Calculated properties

Mn segregated at the fcc Cu Σ5 (210)[001] symmetric tilt GB, substitutional at Cu site, 1.17 solute atoms/nm² by DFT-r2SCAN -> nearest-neighbor Mn-Cu distance (shortest) 2.65 angstrom, Bader-analysis charge state of the manganese solute (negative = electrons gained) 0.77 e, normal expansion relative to the clean grain boundary 0.05 angstrom, Mn solute magnetic moment 4.12 Bohr magnetons